Relaxed structures from a DFT study of one Pb atom on free-standing monolayer 1T-PtSe2 with one Se vacancy in the upper face

They can include metastable forms and reference structures, such as a clean host or a free molecule. Learned potentials proposed many of the starting structures, and made any amorphous part.

A slab (PbPt16Se31), relaxed in r2SCAN+rVV10:
48
Lattice="14.737 0 0 -7.3685 12.7626 0 0 0 17" pbc="T T F"
Se 3.813 2.204 6.85
Se 10.919 2.204 6.85
Se 7.366 2.126 6.938
Se -1.846 5.311 6.933
Se 1.842 5.311 6.933
Se 5.522 5.321 6.939
Se 9.211 5.321 6.939
Se 7.366 8.358 6.851
Se -3.694 8.511 6.933
Se -0.002 8.509 6.926
Se 3.689 8.511 6.933
Se -1.85 11.706 6.932
Se 1.845 11.706 6.932
Se -0.002 2.099 6.958
Se -5.553 11.714 6.957
Se 5.549 11.714 6.957
Pt 1.828 1.057 8.265
Pt 5.522 1.071 8.259
Pt 9.211 1.071 8.259
Pt 12.905 1.057 8.265
Pt 3.686 4.25 8.26
Pt 11.046 4.25 8.26
Pt -0.002 4.25 8.256
Pt 7.366 4.256 8.255
Pt -1.845 7.445 8.253
Pt 1.841 7.445 8.253
Pt 5.531 7.445 8.26
Pt 9.202 7.445 8.26
Pt -3.69 10.639 8.255
Pt -0.002 10.638 8.253
Pt 3.686 10.639 8.255
Pt 7.366 10.651 8.265
Se 3.666 -0.001 9.585
Se 11.067 -0.001 9.585
Se -1.835 3.178 9.585
Se 1.831 3.178 9.585
Se 5.527 3.193 9.591
Se 9.206 3.193 9.591
Se -3.679 6.386 9.596
Se -0.002 6.383 9.579
Se 3.675 6.386 9.596
Se 7.366 6.379 9.592
Se -5.535 9.589 9.586
Se -1.843 9.573 9.578
Se 1.839 9.573 9.578
Se 5.531 9.589 9.586
Se -0.002 12.756 9.596
Pb -0.002 0.001 10.15

A slab (PbPt16Se31), relaxed in r2SCAN+rVV10:
48
Lattice="14.737 0 0 -7.3685 12.7626 0 0 0 17" pbc="T T F"
Pb 7.366 10.329 6.358
Se 7.366 7.792 7.453
Se 10.966 2.201 7.947
Se 5.488 5.215 7.935
Se 9.245 5.215 7.934
Se -3.671 8.523 7.889
Se -0.002 8.523 7.947
Se 3.668 8.523 7.889
Se -5.459 11.801 7.912
Se 5.455 11.801 7.911
Se 7.366 2.103 7.969
Se -0.002 2.172 7.965
Se 3.764 2.2 7.95
Se -1.854 5.323 7.975
Se 1.85 5.323 7.975
Se -1.84 11.715 7.966
Se 1.835 11.715 7.966
Pt 5.532 7.413 9.143
Pt 9.201 7.413 9.142
Pt 1.81 1.125 9.238
Pt 12.922 1.126 9.236
Pt -3.697 10.635 9.245
Pt 3.693 10.636 9.244
Pt 7.366 10.821 9.193
Pt 5.497 1.061 9.313
Pt 9.235 1.062 9.312
Pt 7.366 4.223 9.275
Pt -0.002 4.286 9.3
Pt 3.674 4.257 9.334
Pt 11.059 4.257 9.333
Pt -1.85 7.467 9.266
Pt 1.847 7.467 9.266
Pt -0.002 10.649 9.287
Se 5.639 9.6 10.425
Se 9.093 9.6 10.425
Se 7.367 6.392 10.508
Se 3.605 0.002 10.599
Se 7.367 0.002 10.627
Se 11.127 0.004 10.597
Se -1.8 3.161 10.628
Se 1.795 3.16 10.63
Se 5.528 3.189 10.642
Se 9.205 3.189 10.641
Se -0.002 6.427 10.608
Se -3.727 6.453 10.586
Se 3.723 6.453 10.587
Se -1.871 9.59 10.59
Se 1.867 9.59 10.589

A slab (PbPt16Se31), relaxed in r2SCAN+rVV10:
48
Lattice="14.737 0 0 -7.3685 12.7626 0 0 0 17" pbc="T T F"
Pb -0.002 0.008 6.098
Se -0.002 2.057 8.098
Se -5.592 11.74 8.091
Se 5.589 11.74 8.091
Se 7.366 2.14 8.221
Se 3.729 2.155 8.194
Se 11.002 2.155 8.193
Se -1.838 5.319 8.212
Se 1.834 5.319 8.212
Se 5.533 5.311 8.221
Se 9.199 5.311 8.221
Se -3.682 8.514 8.213
Se -0.002 8.508 8.183
Se 3.678 8.515 8.213
Se 7.366 8.456 8.192
Se -1.847 11.694 8.213
Se 1.843 11.694 8.213
Pt 1.825 1.056 9.42
Pt 12.908 1.057 9.419
Pt 7.367 10.657 9.415
Pt 5.508 1.061 9.542
Pt 9.225 1.061 9.542
Pt 3.671 4.242 9.543
Pt 11.061 4.242 9.542
Pt -0.002 4.278 9.537
Pt -1.84 7.447 9.52
Pt 1.836 7.447 9.52
Pt 5.531 7.463 9.54
Pt 9.202 7.462 9.54
Pt -3.666 10.624 9.538
Pt -0.002 10.631 9.519
Pt 3.662 10.625 9.538
Pt 7.366 4.255 9.562
Se 3.599 0.009 10.816
Se 11.133 0.009 10.815
Se 1.807 3.118 10.818
Se 12.926 3.118 10.817
Se -3.684 6.385 10.847
Se 3.68 6.385 10.848
Se 5.574 9.643 10.815
Se 9.159 9.642 10.815
Se -0.002 12.758 10.847
Se 5.518 3.188 10.883
Se 9.214 3.188 10.883
Se 7.366 6.39 10.882
Se -0.002 6.492 10.898
Se -1.743 9.514 10.901
Se 1.739 9.514 10.902

A slab (PbPt16Se31), relaxed in r2SCAN+rVV10:
48
Lattice="14.737 0 0 -7.3685 12.7626 0 0 0 17" pbc="T T F"
Se 3.864 2.211 6.868
Se 7.386 8.31 6.868
Se -5.51 11.689 6.948
Se 1.832 5.258 6.993
Se 5.579 5.287 6.98
Se -3.661 8.482 6.986
Se 0.011 8.502 6.999
Se 3.731 8.547 6.993
Se -1.807 11.692 6.986
Se 0.019 2.145 7.114
Se 7.483 2.118 7.082
Se 9.276 5.223 7.082
Se -1.853 5.278 7.13
Se 1.871 11.728 7.13
Se 5.521 11.674 7.114
Se 11.304 1.982 7.758
Pt 1.96 1.091 8.225
Pt 7.403 10.52 8.225
Pt 5.547 1.059 8.308
Pt 3.716 4.24 8.299
Pt 1.868 7.43 8.29
Pt 5.554 7.425 8.3
Pt 9.225 7.429 8.308
Pt -3.669 10.627 8.287
Pt 7.387 4.243 8.381
Pt 0.029 4.264 8.44
Pt -1.826 7.453 8.356
Pt 0.001 10.618 8.356
Pt 3.69 10.606 8.439
Pt 9.161 1.023 8.56
Pt 11.063 4.317 8.56
Pb 14.275 0.267 9.348
Se 3.697 6.374 9.63
Se -5.522 9.576 9.59
Se -3.686 12.756 9.59
Se 1.917 3.155 9.651
Se 5.524 3.178 9.659
Se 0.055 6.434 9.68
Se 7.378 6.39 9.66
Se -3.695 6.502 9.728
Se 1.824 9.498 9.68
Se 5.595 9.525 9.651
Se -1.851 9.577 9.66
Se -0.11 12.711 9.728
Se 9.159 3.22 9.863
Pt 12.047 1.553 10.01
Se -1.753 3.746 10.132
Se 3.248 12.407 10.132
